Computed values

Gd3BiO6 (space group R-3m) by r2SCAN meta-GGA => mass density 8.85 g/cc, energy relative to competing phases 133 meV per atom, crystal binding energy relative to isolated atoms 6.13 eV atom⁻¹
InSnAsO6 (space group P-31c, no. 163) by r2SCAN meta-GGA => ε_elec from r2SCAN 4.07
Cs2BaSrSi2Te6 (space group C2) by HSE06 hybrid DFT => computed minimum direct band gap 2.72 eV, bandgap calculated with spin–orbit coupling (SOC) 2.61 eV
TiSn5O12 (space group P2/c, no. 13) by r2SCAN meta-GGA => ε_elec from r2SCAN 4.49
Zr2In2Si3Te (space group Pmmn, no. 59) by r²SCAN+rVV10 => mean atomic volume 20.9 Å³ per atom
PmAlO3 (space group R-3c, no. 167) by r2SCAN meta-GGA => mean atomic volume 10.5 Å³ per atom
BaNbReO7 (space group P21, no. 4) by r2SCAN meta-GGA => mass density 5.45 g/cc, energy relative to competing phases 66 meV per atom, crystal binding energy relative to isolated atoms 6.14 eV atom⁻¹
MgCdO2 (space group Pna21, no. 33) by HSE06 hybrid DFT => computed minimum direct band gap 2.90 eV, bandgap calculated with spin–orbit coupling (SOC) 2.89 eV
Lu17Al15O48 (space group P-1, no. 2) by HSEsol => bandgap calculated with spin–orbit coupling (SOC) 7.30 eV, mass density 8.67 g/cc, energy relative to competing phases 24 meV per atom
RbAs3O6 (space group P-1, no. 2) by HSEsol => magnetization M 0.00 μB/atom
Y3BiO6 (space group R-3, no. 148) by r²SCAN+rVV10 => formation energy per atom -3.20 eV atom⁻¹
LaNiGa3 (space group Cmmm, no. 65) by r2SCAN meta-GGA => magnetization M 0.00 μB/atom
RbCu3S2 (space group P-3m1, no. 164) by r2SCAN meta-GGA => computed electronic band gap 1.67 eV
Ni7CoNSe15 (space group Cm, no. 8) by r2SCAN meta-GGA => magnetization M 0.00 μB/atom
BaTaO3(100) surface (space group Pm-3m, no. 221) by r2SCAN meta-GGA => r2SCAN-calculated energy of nondissociative adsorption of H2 -0.23 eV
YPt4B(10-12) surface (space group P6/mmm, no. 191) by r2SCAN meta-GGA => surface energy 1.64 J/m2